DFT results

BaCa2La3Ge3Sn3 [C2] by SevenNet-0 (machine-learned potential) -> formation energy per atom -0.7 eV per atom
stannite-type Cu₂HgGeS₄, calcium dopant on a mercury site, sublattice concentration 1/4 by r2SCAN-L (remark: doubtful: it includes the strain energy of another functional's geometry) -> substitution energy -3.7 eV
Co₄Se₄BrCl₃ [P1] by r2SCAN+rVV10 -> average volume per atom 19 A^3/atom
TiNi₄Al₅(110) slab [P4/mmm], 8.0 Å thin film by DFT (LDA) -> density of states within about 0.2 eV of the Fermi energy 0.586 states/eV per atom